Calculated properties

We ran r²SCAN+rVV10 on Cd3TeSe2 (Fdd2) and found that its bulk modulus is 50 GPa.